First-principles data

Q: What does r2SCAN give for a (10-10)-oriented ZrNb<sub>2</sub>CN<sub>2</sub> surface [P-3m1, No. 164] (d<sub>slab</sub> = 10.9 Å)?
A: The surface energy is 2.3 J/m².

Task: estimate the HSE06 result for Ta substituting for Ge in α-PbO2-type GeO2 [Pbcn] (6.25% Ta).
Answer: computed widest gap near the Fermi level 3.794 eV and computed gap between filled and empty levels 0.000 eV
Experiment gives undoped GeO2 (rutile, P42/mnm) an optical gap of 5.35 eV (direct-allowed transition).

Task: estimate the PET-OMat-S (machine-learned potential) result for a (100)-oriented LaFeCN surface [P4/nmm, No. 129] (d<sub>slab</sub> = 9.0 Å).
Answer: surface energy 1.5 J/m²

Task: estimate the BEEF-vdW result for a neutral native Ba interstitial in Ba<sub>4</sub>CaAl<sub>5</sub>Sn [P-6m2, No. 187] (33-atom supercell, elemental reference states) (remark: doubtful: it includes the strain energy of another functional's geometry).
Answer: defect formation energy 2.3 eV